Simulation summary

Zn3BeTe4 [#215]
functional: DD-r²SCANH with spin-orbit coupling
DD-r²SCANH Eg(min. direct) − Eg(fundamental): 0.02 eV

marcasite-type iron diphosphide [#58]
functional: DD-r²SCANH
DD-r²SCANH Eg(min. direct) − Eg(fundamental): 0.26 eV

ordered CuIn0.5Al0.5S2 [#82]
functional: DD-r²SCANH with spin-orbit coupling
DD-r²SCANH Eg(min. direct) − Eg(fundamental): 0.00 eV

NaYSe2 [#166]
functional: DD-r²SCANH with spin-orbit coupling
DD-r²SCANH Eg(min. direct) − Eg(fundamental): 1.08 eV